Sc$_{2}$TeO$_{6}$ (space group P4$_{2}$/mnm, No. 136), interstitial Te; HSE06; (+4/+6) transition level above the valence band: 0.60 eV; (+4/+6) transition level below the conduction band: 3.75 eV; (+2/+4) transition level above the valence band: 1.98 eV; (+2/+4) transition level below the conduction band: 2.37 eV
Ag$_{6}$CoF$_{12}$ (space group R$\bar{3}$, No. 148), (0001) surface, 3 F termination above 3 F and 3 Ag; r2SCAN; F surface-atom displacement along the outward normal, referenced to the slab center: -0.11 Å
Sr$_{4}$PtO$_{6}$ (space group R$\bar{3}$c, No. 167), (10$\bar{1}$1) surface, O termination above 2 Sr, from the bulk band edges; HSE06; electron affinity (EA): -0.2 eV
anhydrite II (CaSO$_{4}$), (100) surface, O termination above CaSO$_{2}$, from the bulk band edges; r2SCAN; electron affinity (EA): 1.1 eV
monoclinic As$_{2}$Se$_{3}$, interstitial As; r2SCAN+rVV10 with HSE06 band edges (remark: further charges may be stable); zero-phonon line energy E$_{ZPL}$ for capture of an electron by the defect with charge +2: 1.50 eV; relaxation energy for electron capture in charge state +2: 0.50 eV; photoluminescence peak energy for radiative recombination of a conduction-band electron with the defect in charge state +2: 1.00 eV; full width at half maximum of the emission band at 300 K for electron capture at charge +2: 0.38 eV
MgZnSe2 (space group P3m1), Al on Mg's site, in the growth that favours it most; r2SCAN+rVV10 with HSE06 band edges; formation energy in the +1 charge state with the Fermi level at the valence band maximum: -1.94 eV; formation energy in the 0 charge state with the Fermi level at the valence band maximum: 0.80 eV
NdOs$_{2}$Si$_{2}$ (space group I4/mmm, No. 139), (101) surface, a half-occupied layer of Nd termination above Os; r2SCAN; Nd surface-atom displacement along the outward normal, referenced to the slab center: -0.25 Å
TaVO5 (space group P21/c), interstitial Ta; r2SCAN with HSE06 band edges (remark: further charges may be stable); (+4/+5) transition level above the valence band: 2.67 eV; (+4/+5) transition level below the conduction band: 0.94 eV
Sb$_{8}$S$_{9}$ (space group R$\bar{3}$m, No. 166), (0001) surface, S termination above Sb, S, Sb, S, S, Sb, S, Sb, S and Sb; r2SCAN+rVV10; E$_{vac}$ − E$_{F}$: 5.2 eV
AgMgAsO4 (space group I-4), Ag vacancy, in equilibrium with the phases into which the crystal would decompose; r2SCAN with HSE06 band edges (remark: further charges may be stable); defect formation energy with E$_{F}$ halfway between the VBM and CBM: 0.77 eV
CoSbS (space group P2$_{1}$3, No. 198), (110) surface, CoSbS termination above Co, from the bulk band edges; r2SCAN; electron affinity (EA): 4.7 eV
Zn$_{3}$BeTe$_{4}$ (space group P$\bar{4}$3m, No. 215), Al at the Be position, Δμ at the growth limit of lowest defect ΔH$_{f}$; r2SCAN+rVV10 with HSE06 band edges; formation energy in the +1 charge state with the Fermi level at the valence band maximum: -0.90 eV; formation energy in the 0 charge state with the Fermi level at the valence band maximum: 1.56 eV; formation energy in the -1 charge state with the Fermi level at the valence band maximum: 3.65 eV